Calculated properties

r2SCAN+rVV10 run on one adsorbed W atom on a (111)-oriented Au substrate compressed by 3% along both in-plane directions (remark: a lower site may have been missed; the adatom is metastable, as it's lower once it enters or rearranges the surface) finished: energy change on exchange with a surface atom = -2.579 eV
r2SCAN+rVV10 run on Co monomer on Pt(100) finished: energy change on exchange with a surface atom = 0.384 eV
PBEsol run on Zn monomer on Mo(100) (remark: probably depends on the cell's size) finished: energy change on exchange with a surface atom = 0.176 eV
r2SCAN+rVV10 run on Ti monomer on Al(110) (remark: the adatom is metastable, as it's lower once it enters or rearranges the surface) finished: energy change on exchange with a surface atom = -1.159 eV
r2SCAN+rVV10 run on single cobalt adatom on Ta(110) whose surface layer is a quarter Pd (remark: functionals disagree on its spin; the added element's arrangement is assumed) finished: energy change on exchange with a surface atom = -0.376 eV
r2SCAN+rVV10 run on a single Ge adatom on Cu(100) finished: energy change on exchange with a surface atom = 0.406 eV